Computed values

compound & space group & case & functional & E$_f$ [eV atom⁻¹] \\
\hline
Cs$_4$Bi$_5$Se$_{10}$ & No. 12 & - & r2SCAN+rVV10 & -0.8 \\
Ni$_7$Rh$_4$H$_4$ & No. 12 & - & r²SCAN & 0.0 \\
Ta$_3$AlC$_2$ MAX phase & - & - & r²SCAN & -0.6 \\
Na2CoO3 & Cmc21 & - & r2SCAN+U+rVV10 & -1.3 \\
WNi$_2$Os$_3$ & No. 11 & no spin & GGA-PBE & 0.0 \\
CdIn$_2$Te$_2$Se$_2$ & No. 5 & - & r²SCAN & -0.6 \\
HgAuI$_3$ & No. 4 & no spin & r2SCAN+rVV10 & -0.2 \\
Rb$_2$LiCuO$_2$ & No. 139 & - & r²SCAN & -1.2 \\